## 8-formula-unit perovskite SrTiO3 cell containing 1 Ga in place of Ti and 1 H on interstitial sites, most stable configuration found, stress-free, Pm symmetry, pseudocubic setting (a ≤ b ≤ c)
r²SCAN+rVV10 results
remark: not checked against measurements; functionals disagree on whether it's polar; its symmetry isn't settled; omits the quantum motion that keeps real SrTiO3 non-polar; includes local shifts around the defects
average a-axis polar displacement of titanium atoms: 0.014 Å
average Ti polar off-centering along b: 0.080 Å
site-averaged Ti polar displacement δc: 0.000 Å

## bare (110) face of tungsten, reaction MoO2Cl2 → MoO2Cl2* (between the inhibitors) at a full inhibitor layer of acetylacetone (enol) (bound by Hacac → C5H7O2* + ½ H2; 2.7 per nm²), lateral cell area: 1.48 nm²
rev-vdW-DF2//r²SCAN+rVV10 results
remark: not checked against measurements; the top may be a constrained point on the way into the layer
transition-state energy relative to the separated reactants: -0.03 eV
activation energy from the adsorbed state: 0.49 eV

## amorphous In-Ga-Zn oxide (In:Ga:Zn = 4:2:3), O atom (bonded to 1 In, 2 Ga and 1 Zn at 1.90 to 2.28 Å), defect-free, quenched sample 1
HSE06 on r²SCAN geometries results
remark: such values missed their lab check; a learned potential made the glass
nuclear quadrupole coupling constant C_Q of ¹⁷O: 1.99 MHz

## Na2PdH2 (space group I4/mmm), r2SCAN lattice parameters and atomic positions
r²SCAN + spin-orbit coupling results
average Fermi velocity: 5.12 ×10⁵ m/s

## release of one mole of MoF5 gas from 1/4 mol of crystalline Mo4F20, crystalline molecular solid, C2/m symmetry, primitive-cell Z = 1
rev-vdW-DF2 results
remark: this method missed its lab check on differences between like compounds; probably too high, as the crystal has no thermal expansion or disorder; the crystal's vibrations may need more k-points; a very soft mode may overstate the entropy and pressure
sublimation entropy ΔS_sub at 298 K and 1 bar: 191 J/(mol K)

## aqueous cleavage of the Zr-O bond of Zr(OH)3-OSi(OH)3 (a cluster model of a silicate of Zr) by acid hydrolysis with H3O⁺, 3 additional explicit water molecules, 1 M etchant, hydrolysis
ωB97M-V/SMD//B3LYP-D4 results
remark: this method missed its lab check; the change with temperature is unreliable; the metal has fewer neighbors than in many solids, so may react far more easily than its film; the metal may hold too few waters; ωB97M-V's barriers on metals are below measured ones; forms with a further bridge, which can be much lower, were left out
Gibbs energy of activation at 80 °C taken as the largest increase from the reactants or any preceding minimum: 65.2 kJ mol⁻¹
log10(k_Eyring/s⁻¹) per bond at 80 °C with 1 mol/L etchant: 3.2
Gibbs energy of activation at 160 °C taken as the largest increase from the reactants or any preceding minimum: 67.7 kJ mol⁻¹
log10(k_Eyring/s⁻¹) per bond at 160 °C with 1 mol/L etchant: 4.8

## amorphous In-Zn-O (In:Zn = 1:2) containing one interstitial O2 molecule, at a site beside a void where it rests at charge 0 as a triplet O2 molecule, with O bonded to Zn at 2.17 Å, Zn at 2.43 Å, and O bonded to no metal
r2SCAN meta-GGA results
remark: a learned potential made the glass; not checked against measurements, and a related check on crystals missed; one site in one model
charge-state transition level (0/1−) under the CBM: 0.62 eV

## the gas-phase reaction SnMe3(NHiPr) → SnMe3 + NHiPr
PBE0-D3(BJ) results
remark: not checked against measurements
reaction enthalpy for bond cleavage at 298 K: 283.5 kJ mol⁻¹
ΔS_rxn at 298 K and 1 bar: 185 J/(mol K)

## amorphous SiO2 with 4.1 OH per nm², etch step (*O)2Si(OH)2 + HCl(g) → (*O)SiCl(OH)2 + *OH (HCl breaking the Si-O back bond), at a site where one Si atom starts bonded to O at 1.60, O at 1.63, O at 1.64, O at 1.64 Å, 1.45 nm² cell
ωB97M-V//r²SCAN+rVV10 with a CCSD(T) cluster correction results
remark: not checked against measurements; one patch of a glass that a learned potential made; one site of one small amorphous model; the surface is metastable, as it has a lower form
adsorption energy of the unreacted molecule (negative = exothermic): -0.31 eV
product energy with respect to the separated reactants: 0.12 eV

## Ti(CH3)Cl3 adsorbed on Si/Ti-terminated C54-TiSi2(131) (axes a < b < c)
RPBE//rev-vdW-DF2 results
remark: the same calculation in rev-vdW-DF2 missed its lab check; some starts fell apart, so it may be short-lived
binding energy to the surface (negative if bound): -1.48 eV
ΔE_form (ref. Ti(s), CH4(g), HCl(g), H2(g)): -4.30 eV

## gaseous (1,5-cyclooctadiene)(ethylcyclopentadienyl)iridium (Ir(EtCp)(cod)), C atom (bonded to H, 2 C and Ir; C-C 1.42 to 1.44 Å, C-Ir 2.28 Å; one of 2 alike), single molecule in vacuum
RPBE ΔSCF on r²SCAN+rVV10 geometries results
remark: its lab check passed, but lacked some of these elements
C 1s binding energy (referenced to the vacuum level, calibrated to one measured line): 289.87 eV
shift in C 1s core ionisation energy relative to carbon attached to 4 H in CH4 gas: -0.97 eV

## m-hafnia, Vac_O-Si_Hf associate, most stable configuration of each charge state
HSE06 hybrid DFT results
remark: the supercell may bias an open shell's anisotropy; not checked against measurements
rate of change of the formation energy with equibiaxial tensile strain in (001), charge -1, Fermi level at the top of the valence band: -49 meV/%
dE^f/dε under [100] uniaxial tension, charge state -1, EF = EV: -87 meV/%

## the aqueous cleavage of the Si-Sn bond of SiH3-SnH3 (a cluster model of SiGeSn) by F⁻, 3 further explicit waters, etchant at 1 mol/L, associative path
LC-ωPBE-D3(BJ)/SMD//B3LYP-D4 results
remark: this method missed its lab check; no saddle was found, so a constrained structure stands in for it
ΔG(isolated reactants → transition state 2) for cleavage of the Si–Sn bond at 25 °C: 65.4 kJ mol⁻¹
free energy of the Si–O bond-forming transition state TS3 relative to the isolated reactants at 25 °C: 57.8 kJ mol⁻¹

## gas-phase reaction CH2F2 → CHF2 + H
ωB97M-V//PBE0-D3(BJ) results
reaction enthalpy for bond cleavage at 298 K: 422.7 kJ mol⁻¹
ΔG_rxn at 298 K and 1 bar: 386 kJ mol⁻¹
ΔG_rxn at 500 K and 1 bar: 360 kJ mol⁻¹
ΔG_rxn at 700 K and 1 bar: 332 kJ mol⁻¹

## the reaction MoOCl2* → MoCl2* + O* on Mo(321)
harmonic transition-state theory on optB88-vdW//rev-vdW-DF2 results
remark: the same calculation in rev-vdW-DF2 missed its lab check on barriers
log10 of the forward rate constant in s⁻¹ at 200 °C: 9.3
log10 of the forward rate constant in s⁻¹ at 300 °C: 10.0
log10 of the forward rate constant in s⁻¹ at 400 °C: 10.4
log10 of the reverse rate constant in s⁻¹ at 300 °C, per site at unit coverages: 5.5

## H-covered Ge0.875Sn0.125(001)-2×1, strained to the lattice of Ge (−1.9%), reaction H* + H* → H2(g) (recombinative desorption) at neighbouring atoms of two dimers in one row (Ge-H and Ge-H), 2.56 nm² cell
rev-vdW-DF2//r²SCAN+rVV10 results
remark: r2SCAN+rVV10 missed its lab check on barriers; one random arrangement of the alloy
forward reaction barrier, Ea,fwd: 1.10 eV
reverse barrier from the adsorbed products: 0.15 eV

## gas-phase reaction SiH2(CH3)2 → SiHCH3 + CH4
transition-state theory on PBE0-D3(BJ) with Lindemann falloff results
remark: the same calculation in ωB97M-V missed its lab check on main-group rates
log10 of the pressure-dependent rate constant in s⁻¹ at 300 °C and 100 Pa of N2: -13.2

## gaseous ZrCpMe⁻, quartet, anion of: (cyclopentadienyl)(methyl)zirconium
B2GP-PLYP-D3(BJ)//ωB97X-D3(BJ) results
remark: a ground state's spin is unsure
ΔEel(quartet → doublet): 0.05 eV

## 3C-silicon carbide, Vac_Si-Vac_C associate, 3C polytype, charge -1, spin 1/2, about Cs symmetry, nucleus: C with 3 Si at 1.83 Å, with the most spin
r²SCAN on HSE06 geometries results
N↑ − N↓ in the atom's Voronoi cell: 0.642 electrons

## amorphous Ru60W15N25 (a-Ru60W15N25), simulated melt quench, clamped nuclei
LDA + Kubo-Greenwood on PBEsol geometries results
remark: the same calculation in r2SCAN missed its lab check on glasses; a learned potential made the glass
zero-temperature resistivity: 137 μΩ-cm

## pair of neutral Mg and Pt atoms in vacuum, lowest electronic state found, relative to the separated-atom limit
scalar-relativistic LDA results
remark: not checked against measurements
interaction energy ΔE_int at 0.25 Å: 8832.9 eV
interaction energy ΔE_int at 0.3 Å: 5643.5 eV
interaction energy ΔE_int at 0.35 Å: 3790.2 eV
interaction energy ΔE_int at 0.4 Å: 2645.6 eV
interaction energy ΔE_int at 0.45 Å: 1889.6 eV
interaction energy ΔE_int at 0.5 Å: 1370.6 eV

## Cu(100), with half a layer of Cl in fourfold hollows (c(2×2)), H2 adsorbed, lateral cell area: 1.01 nm²
r²SCAN+rVV10 results
adsorption-induced dipole moment per cell, positive if its positive end points away from the surface: 0.00 e Å
ΔΦ_ads: 0.00 eV
ΔE_ZPE of adsorption: 0.03 eV
molar entropy of adsorption (harmonic) at 250 °C and 1 bar: -49 J/(mol K)

## Cu2O(100) with 5.6 bridging OH/nm² (model of native copper oxide), reaction O-H* + RuCpEt(CO)2 → O-RuEt(CO)2* + CpH (RuCpEt(CO)2 = dicarbonyl(cyclopentadienyl)(ethyl)ruthenium), lateral cell area: 1.43 nm²
optB88-vdW//r²SCAN+rVV10 results
remark: not checked against measurements
reaction energy to the adsorbed products, relative to the separated reactants: 0.31 eV
ΔE_rxn (separated reactants → separated products): 0.66 eV
net reaction energy with reactants and products at infinite separation and the surface annealed: 0.31 eV
desorption energy of the gaseous by-product: 0.35 eV

## transition state for gas-phase ligand exchange between SiCl4 and BH3 to give SiHCl3 and BH2Cl, reaction path with 2S+1 = 1
ωB97X-D3(BJ) results
abs(ν_imag): 119 cm^-1
Si–B bond length (additional bond between the reactants): 2.32 Å
Si-B MBO (additional reactant–reactant bond): 0.24
q_Hirshfeld (first reactant fragment): 0.11 e

## an isolated pair of neutral Rh and Cd atoms, lowest electronic state found, spin-unrestricted
scalar-relativistic r²SCAN results
total spin squared ⟨S²⟩ at an interatomic distance of 1.4 Å: 0.76
total spin squared ⟨S²⟩ at an interatomic distance of 1.5 Å: 0.75
total spin squared ⟨S²⟩ at an interatomic distance of 1.6 Å: 0.75
total spin squared ⟨S²⟩ at an interatomic distance of 1.8 Å: 0.75
total spin squared ⟨S²⟩ at an interatomic distance of 2 Å: 0.79
total spin squared ⟨S²⟩ at an interatomic distance of 2.2 Å: 0.91

## pair of neutral Cu and Nb atoms in vacuum, lowest electronic state found, relative to the separated-atom limit
scalar-relativistic Hartree-Fock results
remark: not checked against measurements
interaction energy ΔE_int at 1.3 Å: 31.25 eV
interaction energy ΔE_int at 1.4 Å: 20.85 eV
interaction energy ΔE_int at 1.5 Å: 14.28 eV
interaction energy ΔE_int at 1.6 Å: 10.03 eV
interaction energy ΔE_int at 1.8 Å: 5.051 eV
interaction energy ΔE_int at 2 Å: 2.476 eV

## silicon (Si), Si_i-In_Si associate, trigonal C_3v center, charge q = +1
PBEsol at r²SCAN's lattice results
defect bond length d_Si-In from a single-k-point calculation in the 64-site supercell: 2.535 Å

## Si0.5Ge0.5(100)(2×1) with one Cl per dimer atom, etch step (*Ge)2GeCl2 → the surface without it + GeCl2(g) (GeCl2 leaving; once the site has reacted with 1 Cl2), at a site where one Ge atom starts bonded to Cl at 2.14, Cl at 2.25, Ge at 2.43, Ge at 2.53 Å, 1.22 nm² cell
r²SCAN+rVV10 results
remark: includes the strain of a crowded layer; one random arrangement of the alloy
ZPE(TS) − ZPE(IS), with IS the start of the reaction path: -0.04 eV
ZPE(separated products) − ZPE(reactants): -0.07 eV

## pair of neutral Be and Ge atoms in vacuum, for the lowest-energy unrestricted determinant found
scalar-relativistic r²SCAN results
total spin squared ⟨S²⟩ at an interatomic distance of 0.1 Å: 0.00
total spin squared ⟨S²⟩ at an interatomic distance of 0.125 Å: 0.00
total spin squared ⟨S²⟩ at an interatomic distance of 0.15 Å: 0.00
total spin squared ⟨S²⟩ at an interatomic distance of 0.2 Å: 0.00
total spin squared ⟨S²⟩ at an interatomic distance of 0.25 Å: 0.00
total spin squared ⟨S²⟩ at an interatomic distance of 0.3 Å: 0.00

## gas-phase dissociation ZrCl3(Me-amd) → ZrCl2(Me-amd) + Cl, Me-amd: N,N'-dimethylacetamidinato
B2GP-PLYP-D3(BJ)//ωB97X-D3(BJ) results
remark: not checked against measurements
D_0: 4.83 eV

## a-InGaZnO4, O atom (bonded to 1 In, 2 Ga and 1 Zn; 3.45 Å from the defect) at an O vacancy holding two H (charge +2; as one H on metal and a hydroxyl; the missing O was bonded to 2 In, 1 Ga and 1 Zn; nearest metals Ga at 2.0 Å, In at 2.2 Å, Zn at 2.5 Å, In at 2.5 Å and Zn at 3.2 Å)
r2SCAN meta-GGA results
remark: such values missed their lab check; a learned potential made the glass
nuclear quadrupole coupling constant C_Q of ¹⁷O: -2.85 MHz
quadrupolar asymmetry parameter ηQ: 0.57

## gaseous Rh(Me-amd)(C2H4), name: (N,N'-dimethylacetamidinato)(ethylene)rhodium
B2GP-PLYP-D3(BJ)//ωB97X-D3(BJ) results
remark: not checked against measurements; an electronic state is unsure
vertical ionization potential: 6.91 eV